{"compound": "bare Si(100), with buckled dimers (p(2×2))", "system": "reaction SiMe3(NHSiMe3) → SiMe3* + NHSiMe3* (dissociative adsorption), 1.18 nm² cell", "method": "rev-vdW-DF2//r²SCAN+rVV10", "remark": "r2SCAN+rVV10 missed its lab check on barriers", "ΔE‡ relative to the adsorbed reactants [eV]": 0.33, "ΔE‡ relative to separated reactants [eV]": -0.72, "reverse barrier [eV]": 1.72, "overall barrier Eb (biggest climb from any state to a downstream state in the energy diagram) [eV]": 0.33}
{"compound": "OH-terminated α-cristobalite SiO₂(101), 4.9 single SiOH/nm²", "system": "reaction Cr(CO)6 → Cr(CO)5* + CO (neutral ligand's displacement), surface supercell of 1.63 nm²", "method": "HSE06-D3(BJ)//r²SCAN+rVV10", "remark": "not checked against measurements", "activation energy with respect to the adsorbed reactant [eV]": 1.64, "apparent activation energy (TS relative to the separated reactants) [eV]": 1.05, "reverse activation energy from the adsorbed products [eV]": 0.63, "overall reaction barrier, maximum energy rise from any state to a subsequent state, including product desorption [eV]": 1.64}
{"compound": "(SH + H)/Ge(100)-(2×1) (one pair on each dimer, every SH on the same side of the row)", "system": "etch step (*Ge)2(*GeH)Ge(SH) + HBr(g) → (*Ge)2(*GeH)GeBr + H2S(g) (HBr replacing SH), at the Ge that loses its 2.27 Å bond, starting from S at 2.27 Å and Ge at 2.45, 2.46, 2.51 Å, 1.28 nm² surface cell", "method": "HSE06-D3(BJ)//r²SCAN+rVV10 with a ωB97M-V cluster correction", "remark": "r2SCAN+rVV10 missed its lab check on barriers", "reaction barrier measured from the adsorbed initial state [eV]": 0.69, "E(TS) − E(separated reactants) [eV]": 0.38, "reverse activation energy relative to the adsorbed products [eV]": 1.01}
{"compound": "clean GaN (101̄0) facet", "system": "reaction Al(CH3)3(g) → Al(CH3)2* + CH3* (dissociative adsorption; Al(CH3)2 goes to the N atom and CH3 to the Ga atom) at two top atoms that face each other across a trough (bare Ga and bare N), surface supercell of 1.32 nm²", "method": "HSE06-D3(BJ)//r²SCAN+rVV10", "remark": "r2SCAN+rVV10 missed its lab check on barriers", "activation energy with respect to the adsorbed reactant [eV]": 0.08, "apparent activation energy (TS relative to the separated reactants) [eV]": -2.20, "reverse barrier [eV]": 0.40}
{"compound": "bare monoclinic HfO2(-111)", "system": "ligand transfer O* + BBr3 → O-BBr2* + Br*, which hands Br to a top Hf atom (originally bonded to 6 O), 1.31 nm² cell", "method": "ωB97M-V//r²SCAN+rVV10", "remark": "not checked against measurements; a higher saddle may lie on the way", "reaction barrier with respect to the adsorbed reactant [eV]": 0.23}
{"compound": "NH₂/H-terminated AlN(101̄0) (one NH₂ per surface Al, one H per surface N)", "system": "reaction N-AlEt2* + NH2 → N-AlEt(CH2CH2)* + NH3 (hydrogen abstraction by a radical; following N-H* + AlEt3 → N-AlEt2* + C2H6; the grafted Al is bonded to one N and one NH2 of the surface), simulation cell of area 0.93 nm²", "method": "rev-vdW-DF2//r²SCAN+rVV10", "remark": "not checked against measurements", "ΔE‡ relative to the adsorbed reactants [eV]": 0.15, "ΔE‡ relative to separated reactants [eV]": -0.27, "reverse activation energy relative to the adsorbed products [eV]": 0.86, "effective barrier with desorption included (largest climb from any state to a later one along the reaction path) [eV]": 0.40}
{"compound": "Au(111) bearing 3.4 terrace Cl per nm²", "system": "etch step *AuCl2 + *Cl → AuCl3(g) (the Au is an adatom, and takes Cl from the terrace), cell area 1.16 nm²", "method": "RPBE//r²SCAN+rVV10", "remark": "not checked against measurements; the saddle may be that of another motion", "kinetic barrier [eV]": 0.76}
{"compound": "4H-SiC(0001) with H on all other sites", "system": "reaction H(g) + Cl* → HCl(g) (abstraction by a radical) at a surface Si atom, neighbouring Si capped by H, 0.98 nm² simulation cell", "method": "HSE06-D3(BJ)//r²SCAN+rVV10", "remark": "r2SCAN+rVV10 missed its lab check on barriers", "activation energy with respect to the adsorbed reactant [eV]": 0.61, "apparent activation energy (TS relative to the separated reactants) [eV]": 0.60, "reverse activation energy from the adsorbed products [eV]": 0.37}
{"compound": "HfF₄ (100) surface", "system": "ligand transfer F* + AlCl2(CH3) → Cl* + AlFCl(CH3), which hands Cl to a top Hf atom (originally bonded to 6 F), cell area 1.52 nm²", "method": "RPBE//r²SCAN+rVV10", "remark": "r2SCAN+rVV10 missed its lab check on barriers", "forward activation energy, relative to the initial state (IS) [eV]": 0.28, "energy of the transition state relative to the isolated reactants [eV]": 0.01, "reverse activation energy from the adsorbed products [eV]": 0.09, "overall activation energy with desorption included, taken as the largest climb from any state to a later one [eV]": 0.40}
{"compound": "bare wurtzite ZnO(10-10)", "system": "reaction ZrCp(NMe2)3 → Zr(C5H5)(NMe2)2* + NMe2* (dissociative adsorption), 1.34 nm² cell", "method": "HSE06-D3(BJ)//r²SCAN+rVV10", "remark": "r2SCAN+rVV10 missed its lab check on barriers; a higher saddle may lie on the way; a lower path may exist; crowded by its periodic images; the saddle covers only a later part of the step", "activation energy with respect to the adsorbed reactant [eV]": 0.83, "apparent activation energy (TS relative to the separated reactants) [eV]": -2.33}
{"compound": "otherwise H-covered InN(0001)", "system": "reaction CH3* + H* → CH4(g) (recombinative desorption) at two neighbouring top atoms (In-CH3 and In-H), H on three top atoms in four, 1.30 nm² cell", "method": "r²SCAN+rVV10", "remark": "this method missed its lab check on barriers", "ΔE‡ [eV]": 1.79}
{"compound": "amorphous Si₃N₄ slab bearing 4.3 NH₂ and 4.3 NH per square nanometer of surface", "system": "etch step (*N)2SiF2 + HF(g) + HF(g) → (*N)SiF3 + *NH + HF(g) (HF breaking the Si-N back bond, with a second HF as the proton's relay; once the site has reacted with 1 HF), 1.16 nm² slab cell, reaction at the Si with starting bonds of 1.59 and 1.61 Å to F and 1.73 and 1.75 Å to N, of which the 1.73 Å one is cleaved", "method": "HSE06-D3(BJ)//r²SCAN+rVV10", "remark": "r2SCAN+rVV10 missed its lab check on barriers; a higher saddle may lie on the way; a proton is already shared or passed in the adsorbed state; its edge-sharing tetrahedra may be unusually reactive; one patch of a glass that a learned potential made; one site of one small amorphous model; the surface is metastable, as it has a lower form", "reaction barrier measured from the adsorbed initial state [eV]": 1.64, "effective barrier (largest energy rise from an earlier to a later state along the pathway, including desorption) [eV]": 1.64}
{"compound": "hydroxylated α-Al2O3(0001), with 15.3 bridging OH per nm²", "system": "reaction O-SiHCl2* + H2O → O-SiHCl(OH)* + HCl (co-reactant's ligand exchange; following O-H* + SiHCl3 → O-SiHCl2* + HCl; the grafted Si is bonded to one O of the surface), 1.37 nm² cell", "method": "HSE06-D3(BJ)//r²SCAN+rVV10", "remark": "r2SCAN+rVV10 missed its lab check on barriers", "ΔE‡ relative to the adsorbed reactants [eV]": 0.46, "ΔE‡ relative to separated reactants [eV]": -0.19, "ΔE‡_rev (from an intermediate) [eV]": 0.56, "effective barrier with desorption included (largest climb from any state to a later one along the reaction path) [eV]": 0.68}
{"compound": "clean GaAs(110)", "system": "reaction GaCl3(g) → GaCl2* + Cl* (dissociative adsorption; GaCl2 goes to the Ga atom and Cl to the As atom) at two top atoms that face each other across a trough (bare Ga and bare As), 1.35 nm² cell", "method": "HSE06-D3(BJ)//r²SCAN+rVV10", "remark": "r2SCAN+rVV10 missed its lab check on barriers; a higher saddle may lie on the way", "activation energy with respect to the adsorbed reactant [eV]": 2.62, "apparent activation energy (TS relative to the separated reactants) [eV]": 0.13, "reverse barrier [eV]": 0.95}
{"compound": "amorphous-phase Al₂SiO₅", "system": "reaction Si-O + H2 → Si-H + H-O of one molecule with one Si-O bond, for the bond that gave the lowest TS in the search", "method": "r²SCAN on r²SCAN+rVV10 geometries", "remark": "barely checked against measurements; a learned potential made the glass; probably about 0.2 eV too low, to judge by coupled cluster on molecules; the search is unsure in glasses with a metal; the attacked bond doesn't fully break", "E_act with respect to the molecule's most favorable state next to the bond [eV]": 1.38}
{"compound": "hydroxylated (001) surface of anatase TiO₂, bearing 4.7 terminal OH groups per square nanometre", "system": "reaction O-H* + TiBr4 → O-TiBr3* + HBr (first ligand exchange), surface supercell of 1.28 nm²", "method": "rev-vdW-DF2//r²SCAN+rVV10", "remark": "r2SCAN+rVV10 missed its lab check on barriers; a lower path may exist; other bonds change too", "activation energy with respect to the adsorbed reactant [eV]": 0.81, "overall reaction barrier, maximum energy rise from any state to a subsequent state, including product desorption [eV]": 0.81}